| Formula | Space group | Functional | Remark | Result |
|---|---|---|---|---|
| Ca3Cu2Ga9 | Immm | SevenNet-l3i5 (machine-learned potential) | - | arithmetic mean of the Voigt and Reuss shear moduli 17.95 GPa; E_VRH 48.27 GPa; Hill-averaged Poisson ratio 0.344 |
| tetragonal RbCl₂F | #123 | PET-MAD-S 1.6 (machine-learned potential) | - | arithmetic mean of the Voigt and Reuss shear moduli 6.58 GPa; E_VRH 17.96 GPa; second-order elastic constant C11 32.01 GPa; second-order elastic constant C12 14.64 GPa; second-order elastic constant C13 6.63 GPa; second-order elastic constant C33 90.93 GPa |
| triclinic AgSnSiP₃ | #1 | r²SCAN | - | arithmetic mean of the Voigt and Reuss shear moduli 35.43 GPa; E_VRH 92.21 GPa; Hill-averaged Poisson ratio 0.301; polycrystalline longitudinal sound velocity 5.328 km/s; aggregate shear-wave velocity V_S 2.842 km/s; Debye temperature derived from elastic moduli 337.7 K |
| rhombohedral Mg₂GaIn₃O₈ | #160 | MACE-MPA-0 (machine-learned potential) | - | arithmetic mean of the Voigt and Reuss shear moduli 61.11 GPa; E_VRH 159.0 GPa; second-order elastic constant C11 225.8 GPa; second-order elastic constant C12 94.57 GPa; second-order elastic constant C13 83.49 GPa; second-order elastic constant C33 223.6 GPa |
| triclinic TaW₃Co₆ | #1 | PET-OMat-S (machine-learned potential) | - | arithmetic mean of the Voigt and Reuss shear moduli 68.60 GPa; E_VRH 188.6 GPa; highest zone-center phonon frequency of the computed cell 320.4 cm^-1; alloy formation enthalpy from the Fdd2 parent compounds Ta₂Co₃ and W₂Co₃ -0.362 meV per atom; Hill-averaged Poisson ratio 0.375; polycrystalline longitudinal sound velocity 4.933 km/s |
| wolframite-type MgMoO₄ | - | PBEsol | - | arithmetic mean of the Voigt and Reuss shear moduli 38.38 GPa; E_VRH 105.3 GPa; Hill-averaged Poisson ratio 0.372 |
| tetragonal Ba₂SrMg | #99 | MACE-MPA-0 (machine-learned potential) | - | arithmetic mean of the Voigt and Reuss shear moduli 8.68 GPa; E_VRH 21.37 GPa; second-order elastic constant C11 24.46 GPa; second-order elastic constant C12 7.13 GPa; second-order elastic constant C13 9.52 GPa; second-order elastic constant C33 18.36 GPa |
| rhombohedral B₂NP | #160 | PET-MAD-S 1.6 (machine-learned potential) | - | arithmetic mean of the Voigt and Reuss shear moduli 163.9 GPa; E_VRH 396.0 GPa; second-order elastic constant C11 391.6 GPa; second-order elastic constant C12 149.4 GPa; second-order elastic constant C13 82.36 GPa; second-order elastic constant C33 648.0 GPa |
| monoclinic YCuSi₃ | #10 | PET-MAD-S 1.6 (machine-learned potential) | - | arithmetic mean of the Voigt and Reuss shear moduli 67.40 GPa; E_VRH 165.2 GPa; Hill-averaged Poisson ratio 0.226; polycrystalline longitudinal sound velocity 6.413 km/s; aggregate shear-wave velocity V_S 3.818 km/s; Debye temperature derived from elastic moduli 489.4 K |
| orthorhombic Hf₃CoGe₂ | #62 | PET-OMat-S (machine-learned potential) | - | arithmetic mean of the Voigt and Reuss shear moduli 61.67 GPa; E_VRH 161.3 GPa; Hill-averaged Poisson ratio 0.308; polycrystalline longitudinal sound velocity 4.407 km/s; aggregate shear-wave velocity V_S 2.322 km/s; Debye temperature derived from elastic moduli 295.5 K |
| Pt3ZnPb2 | Cmcm | SevenNet-l3i5 (machine-learned potential) | doubtful: it relaxed to a cell whose proportions differ from the given one's by over 8% | arithmetic mean of the Voigt and Reuss shear moduli 24.83 GPa; E_VRH 68.49 GPa; highest zone-center phonon frequency of the computed cell 219.5 cm^-1; Hill-averaged Poisson ratio 0.379; polycrystalline longitudinal sound velocity 3.005 km/s; aggregate shear-wave velocity V_S 1.326 km/s |
| orthorhombic Co₄Zn₄Sn₂SiGe | #44 | MACE-MPA-0 (machine-learned potential) | - | arithmetic mean of the Voigt and Reuss shear moduli 52.23 GPa; E_VRH 136.1 GPa; highest zone-center phonon frequency of the computed cell 321.7 cm^-1; alloy formation enthalpy from the Amm2 parent compounds Co₂Zn₂SnSi and Co₂Zn₂SnGe 2.707 meV per atom; Hill-averaged Poisson ratio 0.303; polycrystalline longitudinal sound velocity 5.015 km/s |
| tetragonal HfPdCuSi₂ | #119 | PET-OMat-S (machine-learned potential) | - | arithmetic mean of the Voigt and Reuss shear moduli 49.55 GPa; E_VRH 134.3 GPa; second-order elastic constant C11 179.2 GPa; second-order elastic constant C12 138.7 GPa; second-order elastic constant C13 132.2 GPa; second-order elastic constant C33 243.3 GPa |
| orthorhombic Ga₃AlAs₂Sb₂ | #38 | MACE-MPA-0+D3(BJ) (machine-learned potential) | - | arithmetic mean of the Voigt and Reuss shear moduli 27.84 GPa; E_VRH 72.34 GPa; Hill-averaged Poisson ratio 0.299; empirical Vickers hardness estimate 4.203 GPa |
| trigonal Cd₅ZnS₂Se₄ | #157 | MACE-MPA-0 (machine-learned potential) | - | arithmetic mean of the Voigt and Reuss shear moduli 15.49 GPa; E_VRH 41.73 GPa; second-order elastic constant C11 66.42 GPa; second-order elastic constant C12 37.80 GPa; second-order elastic constant C13 29.73 GPa; second-order elastic constant C33 80.88 GPa |
| orthorhombic CaMg₂CdTe₃Se | #71 | r²SCAN | - | arithmetic mean of the Voigt and Reuss shear moduli 29.11 GPa; E_VRH 73.21 GPa; Hill-averaged Poisson ratio 0.258; polycrystalline longitudinal sound velocity 4.194 km/s; aggregate shear-wave velocity V_S 2.396 km/s; Debye temperature derived from elastic moduli 263.8 K |